Calculated properties

Crystal	Symmetry	Theory	Result
zirconium selenide (Zr2Se)	No. 194	DFT-r2SCAN	worst-axis resistivity scaling figure of merit ρ_0 × λ 47.3 ×10⁻¹⁶ Ω m²
AgCu3V4O12	Im-3	DFT-r2SCAN	magnetic moment per atom 0.00 Bohr magnetons per atom
barium calcium ruthenium oxide (Ba3CaRu2O9)	No. 164	DFT-r2SCAN	EFG tensor eigenvalue V_zz for Ca -0.70 ×10²¹ V/m²; EFG asymmetry parameter η at the Ca site 0.00; Ca quadrupolar coupling constant C_Q (absolute value) 0.693 MHz; highest ν_NQR(Ca) 0.149 MHz; EFG tensor eigenvalue V_zz for Ru -0.82 ×10²¹ V/m²; EFG asymmetry parameter η at the Ru site 0.00
KInGa2I4	P2/m	r2SCAN+rVV10 shifted to the HSE06 gap	real part of the refractive index for E ∥ b at 589 nm 2.80; index of refraction at 589 nm for light polarized 35° from the c-axis 2.80; real part of the refractive index at 589 nm with the electric field 16° off the a axis 2.83
intermetallic Ca2Mg	No. 139	DFT-r2SCAN	3d-projected local density of states at the Fermi level per eV per calcium atom 0.86
RbClO3	R3m	DFT-r2SCAN	∂E_g/∂p -90.9 meV/GPa; computed dE_g/d ln V 1.76 eV; computed dE_g^dir/d ln V 1.76 eV; bulk modulus −V(∂P/∂V) 19.4 GPa
intermetallic Sc8MnGa2	No. 71	DFT-r2SCAN	E_f -0.25 eV per atom
molybdenum platinum nitride (Mo3PtN)	No. 221	DFT-r2SCAN	ω_p 5.66 eV; square root of the mean-square Fermi velocity 4.85 ×10⁵ m/s; resistivity–mean free path product (ρλ) 7.73 ×10⁻¹⁶ Ω m²